DFT results

r²SCAN+rVV10 run on Pt(111)/w-Al₀.₈₆B₀.₁₄N(0001)/Pt(111) capacitor in short circuit, sharp-interface monodomain model, 8 cation planes, ordered supercell with zigzag minority-cation chains, Pt (fcc, Fm-3m) strained to the film's in-plane cell (remark: not checked against measurements) finished: lower principal strain of the electrode to fit the film (positive if tensile) = -4.0 %, higher principal strain of the electrode to fit the film (positive if tensile) = -3.7 %
r²SCAN+rVV10 run on Ag(111)/w-ZnO(0001)/Ag(111) capacitor in short circuit, 8-cation-layer film, fcc Ag electrodes strained to the film's lattice, monodomain, sharp interfaces (remark: not checked against measurements) finished: lower principal strain of the electrode to fit the film (positive if tensile) = -3.2 %, higher principal strain of the electrode to fit the film (positive if tensile) = -3.2 %
r²SCAN+rVV10 run on a shorted capacitor of wurtzite Al0.86B0.14N (0001) between MoSi2(110) electrodes, 8 cation planes thick, ordered alloy with zigzag chains of the rarer cation, tetragonal MoSi2 strained to fit the film, abrupt single-domain model (remark: not checked against measurements) finished: lower principal strain of the electrode to fit the film (positive if tensile) = 2.3 %, higher principal strain of the electrode to fit the film (positive if tensile) = 2.9 %
r²SCAN+rVV10 run on capacitor at V = 0 (film: wurtzite Ga₀.₆₇Sc₀.₃₃N (0001), both electrodes: ZrN (111) with N termination), tFE = 8 cation layers, ordered alloy (minority-cation zigzag chains), B1-ZrN strained to match the FE, single domain, abrupt electrode/FE interfaces (remark: not checked against measurements) finished: lower principal strain of the electrode to fit the film (positive if tensile) = 2.1 %, higher principal strain of the electrode to fit the film (positive if tensile) = 2.1 %
r²SCAN+rVV10 run on Rh(111)/w-Al₀.₈₆Sc₀.₁₄N(0001)/Rh(111) capacitor in short circuit, sharp-interface monodomain model, 8 cation planes, ordered supercell with zigzag minority-cation chains, Rh (fcc, Fm-3m) strained to the film's in-plane cell (remark: not checked against measurements) finished: lower principal strain of the electrode to fit the film (positive if tensile) = 4.0 %, higher principal strain of the electrode to fit the film (positive if tensile) = 4.3 %
r²SCAN+rVV10 run on capacitor at V = 0 (film: wurtzite Zn₀.₆₇Mg₀.₃₃O (0001), both electrodes: IrAl (001) with Ir termination), 8-cation-plane alloy film, zigzag-chain minority-cation order, CsCl-type IrAl strained to match, abrupt contacts, single-domain state (remark: not checked against measurements) finished: lower principal strain of the electrode to fit the film (positive if tensile) = -6.2 %, higher principal strain of the electrode to fit the film (positive if tensile) = -2.5 %